At the DFT-r2SCAN level, interstitial Ca in amorphous Zn2SiO4 (q = 0, average of the lowest-energy sites of the cells) (remark: this method missed its lab check; a learned potential made the glass; charge or spin leaves the guest in some cells) shows a distance from Ca to its nearest neighbor of 2.20 Å.

At the DFT-r2SCAN level, antipolar orthorhombic Pbca HfO2 with 3.12% uncompensated O vacancies on the O sites (epitaxially constrained to the polar phase's -2% biaxially strained (001) plane, in its own most stable orientation, Hf32O62 cell) (remark: not checked against measurements) shows a total energy difference with respect to the Pca2_1 ferroelectric film of -41.9 meV per formula unit.

According to DFT-PBEsol, the band of the Si-H stretch of SiH bonded to four Mo (one mode per cell) at the reacting site after the step SiH2* → SiH* + H* (earlier: SiH4 dissociates at its bond to H, then the fragment gives H to the face) on bare molybdenum (110) substrate (slab model with a cell area of 1.1 nm²) (remark: such values missed their lab check in r2SCAN+rVV10; the product may have lower forms) has a harmonic frequency of 2094 1/cm.

At the harmonic transition-state theory on rev-vdW-DF2 level, HfBr4* + SiI3* → HfBr3* + SiBrI3* over Si-terminated HfSi(210), with the axes ordered b < c < a (remark: this method missed its lab check on barriers; an adsorbate has partly split; close to its periodic image, so may depend on the cell's size; only an estimate, as no saddle converged; a reactant or product has no intact minimum) shows a log10 of the site-normalized forward rate constant in s⁻¹ at unit coverages, 200 °C of 7.3, a log10 of the site-normalized forward rate constant in s⁻¹ at unit coverages, 300 °C of 8.3 and a log10 of the site-normalized forward rate constant in s⁻¹ at unit coverages, 400 °C of 8.9.

At the DFT-PBEsol level, randomly distributed Ru_W substitutional defects in W in Im-3m (defect-to-lattice-site ratio 6.0:100) shows an atomic RMSD from ideal lattice sites of 0.03 Å and a maximum principal strain across cells, referenced to the volume-matched perfect crystal, with an uncertainty of up to 2 percentage points of 0.1 %.

At the harmonic transition-state theory on r2SCAN+rVV10//rev-vdW-DF2 level, the surface step SiH2I2* → SiH2I* + I* on the Ni termination of δ-Ni2Si(100) (cell axes b < a < c) covered beforehand with 2.9 CH2CHCH2 per nm² (periodic surface cell of 1.05 square nanometres) (remark: the same calculation in rev-vdW-DF2 missed its lab check on clean surfaces' barriers; the layer rearranges into a higher form than its reference, and a lower one may exist; the barrier may be too high, as the path starts above the reactants' lowest state; the saddle has no imaginary mode on a rigid slab; the barrier may be too low, as DFT didn't follow the whole path) shows a log10 of the reverse rate coefficient in s⁻¹ per surface site at 300 °C, for unit coverages of the reacting species of -0.1.

At the RPBE level, diffusion of the Si vacancy along the coincidence interface of C54 TiSi2(001) with N-terminated wurtzite AlN(000-1) (surface unit cell ratio 4:9, rotation angle 0.1°, AlN strain 2.5% and 1.9%, axis convention a < b < c) (remark: the same calculation in r2SCAN missed its lab check; an idealized interface) shows a defect segregation energy with respect to bulk TiSi2 (negative = bound) of -1.86 eV.

According to r2SCAN on HSE06 geometries, O on C's site next to Si on C's site in 4H-SiC in P63mc (4H polytype, charge +1, spin 1/2, on the hexagonal site of C and the quasi-cubic site of C, about Cs symmetry, nucleus: O with 3 Si at 1.78 to 1.81 Å, part of the defect, 2.7 Å from the atom with the most spin) (remark: this charge is never the stable one; in a test radical the isotropic part was over 25% off the all-electron value) has a ¹⁷O Fermi contact term of -141 MHz and an A_dip(¹⁷O) (A∥ = A_iso + 2A_dip) of -9.01 MHz.

According to DFT-r2SCAN, Cr replacing Zn in sphalerite ZnSe (total spin moment of 3 μB in the +1 charge state and 4 μB in the 0 charge state) (remark: such energies were too low in their lab check) has a vertical transition energy for radiative electron capture, initial charge state +1 of 1.09 eV, an optical ionization energy (vertical) for electron detrapping from charge 0 of 1.64 eV, a vertical photoluminescence energy for hole capture at charge 0 of 0.24 eV and an E_abs for hole photoemission to the valence band from q = +1 (vertical) of 0.79 eV.

According to ωB97M-V/SMD//B3LYP-D4, the aqueous-phase attack of the HF2⁻ ion that cleaves the Si–N bond of Si(OH)3-NHSiH3 (a cluster representing silicon nitride) (associative pathway, 4 additional explicit waters, etchant concentration 1 mol/L) (remark: this method missed its lab check) has a Gibbs free energy of the reactant complex relative to the separated reactants at 25 °C of 20.7 kJ/mol, a G_rel of the Si–F bond-forming, H-transfer transition state TS1 (25 °C, zero at separated reactants) of 45.7 kJ/mol, a relative free energy ΔG of the adduct IM1 at 25 °C (separated reactants taken as zero) of 31.1 kJ/mol, a free energy of the hydrogen-transfer transition state TS2 with respect to the isolated reactants at 25 °C of 49.7 kJ/mol, a relative free energy at 25 °C of the adduct formed as the second intermediate, with the sum of the isolated reactants set to zero of -1.5 kJ/mol and a relative Gibbs energy of TS3 (Si-N scission, 25 °C, separated reactants = 0) of 0.0 kJ/mol.

At the TASK level, Au at the Si site with added H near the interface of a HfO2/SiO2 bilayer on Si0.75Ge0.25(001) strained to match Si (Si0.75Ge0.25 side, 3.0 Å from interface 1, i.e. the upper (001) face of Si0.75Ge0.25 meeting SiO2) (remark: one site in one model; one charge is only metastable; not checked against measurements) shows a +1/0 CTL relative to the Si0.75Ge0.25 VBM of -0.35 eV and a -1/-2 CTL relative to the Si0.75Ge0.25 VBM of 1.01 eV.

According to HISS, a missing Si atom near the SiO2/4H-SiC(1-100) interface (4-fold C-coordinated site in 4H-SiC, 2.1 Å away from interface 2) (remark: one site in one model; the defect moves or rebonds away from this site; includes a wider rearrangement of the stack; the same calculation in HSE06 missed its lab check) has an effective correlation energy U_eff at charge state +1 of 1.60 eV, an effective correlation energy U_eff at charge state 0 of 0.43 eV and an effective correlation energy U_eff at charge state -1 of -0.29 eV.

At the rev-vdW-DF2 level, an ordered monolayer of the phosphonic acid C12H27O3P (R-PO(OH)2 → RPO3H* + H*, R = dodecyl, H* on a surface anion) on bare AlN(10-10) (remark: not checked against measurements; a small difference, which magnifies errors; at one density or more, protons moved, so the layer isn't quite the equation's product) shows a reaction energy ΔE_r per molecule inserted into the monolayer (from 2.59 to 3.24 molecules/nm², negative if downhill) of -7.8 eV.

At the PBEsol on HSE06 geometries level, Ag on Hf's site in monoclinic HfO2 in P21/c (charge 0, spin 1/2, about C1 symmetry, nucleus: Hf with 7 O at 2.04 to 2.25 Å, 3.48 Å from the atom with the most spin) shows a local spin population from Voronoi analysis of -0.001 electrons.

At the r2SCAN+rVV10 level, the reaction Hf-O + CH3OH → Hf-OCH3 + H-O of one molecule with one Hf-O bond in amorphous HfSiO4 (at one 2.11 Å bond picked as typical, with the attacked Hf bonded to 6 O, and the leaving O to 1 Si and 2 Hf at angles of 92° and 135° to the bond) (remark: this method missed its lab check on reaction energies; a learned potential made the glass; other bonds change too; the search is unsure in glasses with a metal; the attacked bond doesn't fully break) shows an E(product) − E(empty glass) − E(free molecule) of 1.24 eV.

According to PBE0-D3(BJ)/SMD//B3LYP-D4 with no outer waters, the aqueous conversion of [Sn(H2PO4)2(H2O)] (distorted trigonal pyramidal, singlet, ligand bound by 2 phosphoryl O, protonated at phosphoryl O ×4) to [Sn(H2PO4)2(H2O)2] (seesaw, singlet, ligand bound by 2 phosphoryl O, protonated at phosphoryl O ×4) (balanced by liquid water; ligand, in any protonation state: phosphate) (remark: not checked against measurements) has a standard Gibbs energy difference (products − reactants) at 25 °C of 11.2 kJ/mol.

At the DFT-r2SCAN level, a Zn atom (bonded to 4 O; 3.74 Å from the defect) at an O vacancy with one H 2.5 Å away (charge -1; as H on metal; the missing O was bonded to 2 Ga and 1 Zn; the metals nearest to the vacant site are Ga at 1.4 Å, Zn at 1.6 Å, Ga at 2.9 Å, Ga at 3.4 Å and Zn at 3.4 Å) in amorphous 2:3:1 indium-gallium-zinc oxide (remark: such values missed their lab check; a learned potential made the glass; metals trap two of the electrons, and in HSE06 such forms are almost never as stable as charge +1) shows a C_Q(⁶⁷Zn) of 30.7 MHz and an EFG asymmetry parameter η of 0.45.

At the harmonic transition-state theory on RPBE//rev-vdW-DF2 level, SiHCl* dissociation to SiH* + Cl* on the CoSi2(110) surface exposing both Co and Si shows a log10 k_fwd (s⁻¹) at 200 °C of 9.4, a log10 k_fwd (s⁻¹) at 300 °C of 10.0, a log10 k_fwd (s⁻¹) at 400 °C of 10.4 and a log10 of the reverse rate coefficient in s⁻¹ per surface site at 300 °C, for unit coverages of the reacting species of 7.5.

At the DFT-r2SCAN level, an isolated [100] nanowire with a diameter of 0.46 nm, made of W2N in I41/amd (6 atoms/cell, cell formula W4N2, 300 K, I ∥ wire axis) (remark: not checked against measurements; magnetic here, unlike the bulk, perhaps spuriously; another spin state competes) shows a ballistic Landauer conductance of 2.42 G₀, a Sharvin conductance per unit area of 1.11 ×10¹⁵ S/m², a ballistic conductance per unit area relative to bulk of 1.26, a relative conductivity σ/σ_bulk (constant-τ approximation, same τ for both) of 1.67 and a G↑/(G↑ + G↓) in the ballistic limit (↑ = majority spin) of 41 %.

According to rev-vdW-DF2, SiH3N(CH3)2* → N(CH3)2* + SiH3* on tetragonal WSi2(112) (Si-terminated) with 4.8 CH3/nm² preadsorbed (periodic surface cell of 1.24 square nanometres) (remark: this method missed its lab check on clean surfaces' barriers; the layer rearranges into a higher form than its reference, and a lower one may exist) has an activation energy from the adsorbed reactant of 1.04 eV and an apparent activation energy relative to the gas-phase reactant of 0.74 eV.

According to DFT-r2SCAN, an O atom (bonded to 1 In, 1 Ga and 1 Zn; 3.81 Å from the defect) at interstitial H (charge -1; as a hydroxyl; nearest metals Zn at 2.4 Å, Zn at 2.5 Å, Zn at 2.5 Å, Ga at 2.5 Å and Zn at 2.9 Å) in amorphous 1:1:2 indium-gallium-zinc oxide (remark: not checked against measurements; a learned potential made the glass; it may ionize in a larger cell; metals trap two of the electrons, and in HSE06 such forms are almost never as stable as charge +1; without the cell's charged background, about 0.2 eV higher per unit of positive charge; with the core hole its sign may differ) has an initial-state O 1s binding energy relative to the average for oxygen in the defect-free film of -0.16 eV and an initial-state oxygen 1s core-electron binding energy minus that of the same atom without the defect of 0.01 eV.

According to r2SCAN+rVV10, Al replacing Cd in cubic CdTe has an aluminum Bader net charge at a total defect charge of +1 of 2.01 e.

According to r2SCAN+rVV10, a lone Fe adatom at a square-microfaceted A step on Os(0001) (remark: this method missed its lab check on barriers) has an upper-terrace surface diffusion activation energy, hop mechanism of 0.287 eV, an E_a for hopping along the step foot of 0.828 eV, a step-descent barrier by hopping, from the upper step edge of 0.574 eV and an E_ES (hopping), descent saddle relative to terrace saddle of 0.353 eV.

According to ωB97X-D3(BJ), the gas-phase oxidative addition RhCp(CO) + H2S → RhHCp(SH)(CO) has a product S-H distance for the bond that was broken of 2.62 Å, a S-H Mayer BO (cleaved bond, product) of 0.04, a length of the new rhodium–sulfur bond in the reaction product of 2.33 Å, a Mayer bond index for the Rh-S bond formed in the product of 0.95, a length of the new rhodium–hydrogen bond in the reaction product of 1.54 Å and a Mayer bond index for the Rh-H bond formed in the product of 0.85.

At the HSE06 on r2SCAN geometries level, interstitial Cu in amorphous HfO2 (charge: +1, configurational average over supercells) (remark: not checked against measurements; a learned potential made the glass; a lower path may be missing) shows a ΔE‡ for 10 Å migration from the lowest-energy site of 2.12 eV.

At the r2SCAN+rVV10 level, the band of the O-H stretch of weakly hydrogen-bonded OH bonded to Hf and Si (one mode per cell) at the reacting site after the step O-HfI3* + NH3 → O-HfI2(NH2)* + HI (earlier: HfI4 binds at O-H and loses I as HI) on α-cristobalite SiO2(101) with a single-silanol density of 4.9 nm⁻² (slab model with a cell area of 1.6 nm²) (remark: such values missed their lab check in r2SCAN+rVV10; the product may have lower forms) shows a harmonic frequency of 3649 1/cm and a harmonic frequency with H replaced by D of 2656 1/cm.

According to DFT-r2SCAN, the 24 In atoms in amorphous indium-gallium oxide (1:2 In:Ga) (melt-quench model no. 5, without defects) (remark: such values missed their lab check, which had only other elements; a learned potential made the glass) has an overall mean magnitude of the ¹¹⁵In NMR quadrupolar coupling C_Q of 223 MHz, a magnitude of the ¹¹⁵In quadrupole coupling constant C_Q averaged over the 15 atoms with 5 O nearest neighbors of 221 MHz and a magnitude of the ¹¹⁵In quadrupole coupling constant C_Q averaged over the 9 atoms with 6 O nearest neighbors of 226 MHz.

At the RPBE//rev-vdW-DF2 level, the reaction Rh(EtCp)(chd)* + O* → Rh(cyclo[CH2CHCHCHCHCH])(EtCp)* + OH* on Rh(111) precovered with 7.6 O per nm² (1.57 nm² cell, chd: 1,3-cyclohexadiene) (remark: the layer has a lower arrangement that the search missed; the search may have missed a lower arrangement of the layer; it binds differently on the clean surface; the clean surface's cell may differ in width) shows a ΔE_TS relative to the clean surface (gas-phase reference for both) of -0.38 eV.

According to ωB97M-V//ωB97X-D3(BJ), the gas-phase protolysis Pt(acac)2 + HN(CH3)2 → Pt(N(CH3)2)(acac) + Hacac (Hacac: acetylacetone (enol), acac: acetylacetonate) (remark: this method missed its lab check on transition metals' reaction enthalpies; a species has a lower, rearranged form) has a H(products) − H(reactants) at 298 K of 145.3 kJ/mol, a free enthalpy of reaction Δ_rG at 100 °C and 1 bar of 131.7 kJ/mol, a free enthalpy of reaction Δ_rG at 200 °C and 1 bar of 127.9 kJ/mol, a free enthalpy of reaction Δ_rG at 300 °C and 1 bar of 124.1 kJ/mol and a free enthalpy of reaction Δ_rG at 400 °C and 1 bar of 120.3 kJ/mol.

At the LAK on r2SCAN geometries level, an O atom (bonded to 1 In, 1 Ga and 1 Zn; 2.76 Å from the defect) at interstitial H (charge -1; as H on metal; nearest metals Ga at 1.6 Å, In at 2.6 Å, Ga at 2.7 Å, Zn at 2.7 Å and Ga at 2.8 Å) in amorphous In-Ga-Zn oxide (In:Ga:Zn = 2:1:1) (remark: such values missed their lab check; a learned potential made the glass; usually not the lowest form at this charge) shows a C_Q(¹⁷O) of 4.92 MHz.

According to r2SCAN+rVV10 on rescaled r2SCAN geometries, the bound N–vacancy pair, with the vacancy on the Si site, in Mo3Si in Pm-3n (N neighboring 4 Mo, after a single Mo hop from its own site to one normally held by Si, counting the energy to form the vacancy, N2 gas as N source, removed Si sent to its elemental reservoir) (remark: not checked against measurements) has an energy of solution ΔE_sol (ZPE not included) of 3.95 eV and an impurity solution energy after r2SCAN zero-point correction of 3.97 eV.

According to rev-vdW-DF2, hydrogen atom replacing selenium in a free-standing 1T-PtSe2 monolayer (remark: such values missed their lab check) has a (0/1-) CTL below the CBM of 0.16 eV.